an N dangling bond (backed by two Si) near the interface of Si3N4 on the polar faces of Al0.25Ga0.75N, 3.3 Å into the amorphous Si3N4 from interface 2, the N face, (000-1), of Al0.25Ga0.75N against Si3N4, total charge +1, reaction: N-H + H on an anion → bare N + H2
functional: r²SCAN
remark: one path at one site in one model; a lower spin state wasn't relaxed; not checked against measurements
energy of the transition structure minus the summed energies of a lone neutral dangling bond, a gas-phase H₂ molecule and a hole at the Al₀.₂₅Ga₀.₇₅N VB maximum: 0.36 eV

N3≡Ga• dangling bond near the SiO₂/Al₀.₂₅Ga₀.₇₅N polar-face interfaces, 0.6 Å into the Al0.25Ga0.75N from interface 1, the metal face, (0001), of Al0.25Ga0.75N against SiO2, total charge +1, reaction: Ga-H + H on an anion → bare Ga + H2
functional: HISS
remark: one path at one site in one model; not checked against measurements
energy of the transition structure minus the summed energies of a lone neutral dangling bond, a gas-phase H₂ molecule and a hole at the Al₀.₂₅Ga₀.₇₅N VB maximum: -3.48 eV
energy of the final configuration relative to an isolated uncharged dangling bond, H₂ in vacuum and a hole at the valence-band maximum of Al₀.₂₅Ga₀.₇₅N: -3.64 eV